First-principles data

We ran LDA on polar orthorhombic Hf0.5Zr0.5O2 containing Si on 3.12% of cation sites and uncompensated V_O on 3.12% of O sites (stress-free boundary conditions, one quasirandom Zr16Hf15SiO62 simulation cell, whole-cell polarization switching that swaps polar and spacer layers) (remark: not checked against measurements) and found that its energy of the reversed state relative to the start, with the dopants left in place is 19.9 meV per formula unit and its spontaneous polarization (half the charge switched along c) is 55.5 μC/cm². When an O atom (bonded to 1 In and 2 Ga; 2.80 Å from the defect) at interstitial H (charge -1; as a hydroxyl; nearest metals Ga at 2.2 Å, Ga at 2.3 Å, Ga at 2.3 Å, Ga at 2.6 Å and Ga at 2.7 Å) in a-In-Ga-O (cation ratio In:Ga = 1:5) is calculated with r2SCAN (remark: not checked against measurements; a learned potential made the glass; metals trap two of the electrons, and in HSE06 such forms are almost never as stable as charge +1; includes a lasting rearrangement of the glass; without the cell's charged background, about 0.2 eV higher per unit of positive charge; with the core hole its sign may differ), the initial-state O 1s binding-energy shift (relative to its element's mean in the defect-free film) is -0.47 eV and the initial-state O 1s binding-energy shift (relative to the same atom without the defect) is -0.44 eV. When the reaction Si-H* + InMe3 → Si-InMe2* + CH4 (ligand exchange on a hydrogen-ended surface) on H:Si0.5Ge0.5(100)-2×1 (two H per dimer, one on each atom) (1.22 nm² supercell) is calculated with transition-state theory on rev-vdW-DF2//r2SCAN+rVV10 (remark: not checked against measurements; one random arrangement of the alloy), the log10 of the rate of crossing the barrier in s⁻¹ (from the gas at 1 Torr, per free site, 100 °C) is -8.2, the log10 of the rate of crossing the barrier in s⁻¹ (from the gas at 1 Torr, per free site, 200 °C) is -6.5, the log10 of the rate of crossing the barrier in s⁻¹ (from the gas at 1 Torr, per free site, 300 °C) is -5.4, the log10 of the rate of crossing the barrier in s⁻¹ (from the gas at 1 Torr, per free site, 400 °C) is -4.5, the log10 of the rate constant of crossing the barrier in s⁻¹ (from the adsorbed state, 100 °C) is -0.9 and the log10 of the rate constant of crossing the barrier in s⁻¹ (from the adsorbed state, 200 °C) is 2.0. When the Zr–Y complex (Zr_Hf–Y_Hf) in hafnium dioxide in Pca2_1 (charge +1, spin 1, about C1 symmetry, nucleus: Hf with 7 O at 2.05 to 2.21 Å, 4.2 Å from the atom with the most spin) is calculated with HSE06 (remark: the electron may be partly the host's own; the isotropic part lacks core polarization), the principal ¹⁷⁷Hf hyperfine value (smallest in size) is -10.5 MHz, the principal ¹⁷⁷Hf hyperfine value (middle in size) is -11.3 MHz and the principal ¹⁷⁷Hf hyperfine value (largest in size) is -11.9 MHz. We ran PBEsol ΔSCF on r2SCAN+rVV10 geometries on a C atom (bonded to H, 2 C and Ni; one of 4 alike) of intact adsorbed NiCp2 on Ru(0001) (clean surface) (adsorbed at an areal density of 0.99/nm²) (remark: its lab check passed, but had no case like this; partly dissociated, with a bond stretched by over 18%) and found that its core-level C 1s binding energy (from the Fermi level, calibrated to one measured line) is 284.30 eV. When one impact of a neutral 50 eV Kr atom on bare Si(100), with buckled dimers (p(2×2)) (incident along the normal, on a line that passes 1.79 Å from Si at the top and 0.84 Å from Si 1.4 Å below the top, slab at 0 K, depths below the host's highest atom, negative above it) is calculated with r2SCAN molecular dynamics (remark: one trajectory, not a mean), the distance from the projectile to its nearest atom (at 38.1 fs) is 1.74 Å, the distance from the projectile to its nearest atom (at 39.6 fs) is 1.75 Å, the distance from the projectile to its nearest atom (at 116.7 fs) is 2.49 Å, the distance from the projectile to its nearest atom (at 314.7 fs) is 2.77 Å, the distance from the projectile to its nearest atom (at 524.7 fs) is 3.08 Å and the distance from the projectile to its nearest atom (at 704.7 fs) is 4.05 Å. We ran rev-vdW-DF2 on Zr(cyclo[CCHCHCHCH])Cl3 adsorbed on Si-terminated ZrSi2(021) (axes c < a < b) and found that its net Bader charge on the adsorbate is -0.91 e, its work function change on adsorption (one adsorbate per 0.92 nm²) is -0.27 eV and its highest harmonic wavenumber of the adsorbate is 3141 cm-1. We ran RPBE on interstitial O next to a vacancy of Al in Al8Mo3 in C2/m (vacancy on the 4i Al site whose nearest neighbor is Al at 2.65 Å, cell with β = 101°) (remark: not checked against measurements) and found that its formation energy relative to that of O's most stable site (extreme Al-rich limit, where a native defect costs no energy) is 2.93 eV, its formation energy relative to that of O's most stable site (extreme Mo-rich limit, where a native defect costs no energy) is 0.54 eV and its formation energy relative to that of O's most stable site (chemical potentials midway between their two extremes) is 1.30 eV. When Re on Au's site in AuAl2 in Fm-3m is calculated with RPBE on r2SCAN geometries (remark: not checked against measurements), the solution energy (against bulk Re and bulk Au) is 1.77 eV. When a Ga atom (bonded to 4 O; to 5 O without the defect; 2.07 Å from the defect) at an O vacancy (charge +2; the missing O was bonded to 1 In, 1 Ga and 2 Zn; nearest metals Ga at 2.1 Å, Zn at 2.4 Å, In at 2.6 Å, Zn at 2.8 Å and In at 3.1 Å) in amorphous oxide with a metal composition of In:Ga:Zn = 2:1:2 is calculated with r2SCAN (remark: such values missed their lab check; a learned potential made the glass; includes a lasting rearrangement of the glass), the quadrupole coupling C_Q of ⁷¹Ga is 25.7 MHz and the field-gradient asymmetry η is 0.54. When the band of the symmetric N-C stretch of CH3 bonded to N (one mode per cell) at the reacting site after the step SiMe3* → SiMe2* + Me* (earlier: SiMe3(NMe2) dissociates at its bond to NMe2) on bare Al(111) (1.1 nm² cell) is calculated with PBEsol (remark: the product may have lower forms), the mean length of the stretching bonds is 1.470 Å. We ran r2SCAN on rescaled PBEsol geometries on a free-standing (100) nanofilm (thickness 0.69 nm) of nickel in Fm-3m (conduction along [001] at 300 K, 4 atomic planes thick) (remark: not checked against measurements) and found that its ballistic conductance per width (Fermi level shifted by -0.2 eV) is 14.4 G₀/nm, its ballistic conductance per width (Fermi level shifted by -0.1 eV) is 14.3 G₀/nm, its ballistic conductance per width (Fermi level shifted by +0.1 eV) is 13.7 G₀/nm and its ballistic conductance per width (Fermi level shifted by +0.2 eV) is 13.1 G₀/nm.